DFT results

α-cristobalite SiO2(101) with 4.9 Si-H per nm², etch step (*O)3SiH + HF(g) + HF(g) → (*O)2SiHF + *OH + HF(g) (HF breaking the Si-O back bond, with a second HF as the proton's relay), supercell cross-section 1.63 nm²; transition-state theory on rev-vdW-DF2//r²SCAN+rVV10 (remark: r2SCAN+rVV10 missed its lab check on barriers); log10 of the rate constant of crossing the barrier in s⁻¹ (from the adsorbed state, 25 °C) -1.0; log10 of the rate constant of crossing the barrier in s⁻¹ (from the adsorbed state, 250 °C) 4.1; log10 of the rate constant of crossing the barrier in s⁻¹ (from the adsorbed state, 600 °C) 6.8